Simulation summary

ScPSe3S (space group #2), point defect F_Se, Wyckoff site 2i, x = 0.12, y = 0.54, z = 0.79 by r2SCAN+rVV10 with HSE06 band edges -> transition level above valence band (+1/0) 1.02 eV, transition level below conduction band (+1/0) 0.98 eV, transition level above valence band (0/-1) 1.12 eV, transition level below conduction band (0/-1) 0.88 eV
ZnGaAsS (space group R3m), Si on Ga's site by r2SCAN with HSE06 band edges -> transition level above valence band (+1/0) 1.90 eV, transition level below conduction band (+1/0) 0.02 eV
Cu3GaAl2Se6 (space group #5), point defect N_Se, on the 4c site with fractional coordinates (0.08, 0.38, 0.67) by DD-RSH-CAM -> transition level above valence band (0/-1) 0.96 eV, transition level below conduction band (0/-1) 1.64 eV
monoclinic ZrO2 (space group #14), (Vac_Zr–Ta_Zr) defect complex by HSE (remark: the host may rearrange around Ta_Zr–v_Zr(+1); the host may rearrange around Ta_Zr–v_Zr(0)) -> transition level above valence band (+1/0) 1.72 eV, transition level below conduction band (+1/0) 3.49 eV
beta-Si3N4, (Ti_Si–C_Si) defect complex by r²SCAN -> transition level above valence band (+1/0) 0.31 eV, transition level above valence band (0/-1) 2.86 eV, transition level above valence band (-1/-2) 3.34 eV, transition level above valence band (-2/-3) 4.55 eV
GaAl3N4 (space group Pmn21), C on N's site, site 2a at 0 0.17 0.39 by HSE -> transition level above valence band (+1/0) 0.58 eV, transition level below conduction band (+1/0) 4.38 eV, transition level above valence band (0/-1) 1.50 eV, transition level below conduction band (0/-1) 3.47 eV
orthorhombic Zr2WO4(PO4)2, point defect Al_Zr by r2SCAN with HSE06 band edges (remark: further charges may be stable) -> transition level above valence band (0/-1) 1.81 eV, transition level below conduction band (0/-1) 3.47 eV
cubic Hf3N4 (space group I-43d), Si on N's site by DD-RSH-CAM -> transition level above valence band (+3/+1) 1.00 eV, transition level below conduction band (+3/+1) 0.87 eV, transition level above valence band (+1/-1) 1.34 eV, transition level below conduction band (+1/-1) 0.53 eV